Computed values

HSEsol predicts that Ca on Sn's site in rutile SnO2 (P42/mnm) (in its lowest form at each charge) (remark: the supercell may bias an open shell's anisotropy; not checked against measurements) has a lowest principal value of the elastic dipole (positive if it expands the crystal) (charge 0) of 11.2 eV, a middle principal value of the elastic dipole (positive if it expands the crystal) (charge 0) of 17.5 eV and a highest principal value of the elastic dipole (positive if it expands the crystal) (charge 0) of 21.4 eV.

DD-r2SCAN gives yttrium on the hafnium site adjacent to scandium on the hafnium site (Y<sub>Hf</sub>–Sc<sub>Hf</sub>) in baddeleyite-type hafnium oxide (lowest-energy configuration for each charge state) (remark: the pair may not be bound; not checked against measurements) a lowest principal value of the elastic dipole (positive if it expands the crystal) (charge -2, Fermi level at the valence band top) of 7.9 eV, a middle principal value of the elastic dipole (positive if it expands the crystal) (charge -2, Fermi level at the valence band top) of 9.2 eV and a highest principal value of the elastic dipole (positive if it expands the crystal) (charge -2, Fermi level at the valence band top) of 18.5 eV.

HSE06 predicts that interstitial Cr in BN (F-43m) (in the lowest form on its migration path) (remark: not checked against measurements) has a lowest principal value of the elastic dipole (positive if it expands the crystal) (charge 0) of 22.9 eV, a middle principal value of the elastic dipole (positive if it expands the crystal) (charge 0) of 38.1 eV and a highest principal value of the elastic dipole (positive if it expands the crystal) (charge 0) of 63.3 eV.

DD-r2SCAN predicts that scandium on the hafnium site adjacent to scandium on the hafnium site (Sc<sub>Hf</sub>–Sc<sub>Hf</sub>) in HZO (Pc) (ordered alloy, ground-state structure in each charge state) (remark: not checked against measurements) has a lowest principal value of the elastic dipole (positive if it expands the crystal) (charge 0) of -2.0 eV, a middle principal value of the elastic dipole (positive if it expands the crystal) (charge 0) of 7.0 eV and a highest principal value of the elastic dipole (positive if it expands the crystal) (charge 0) of 10.7 eV.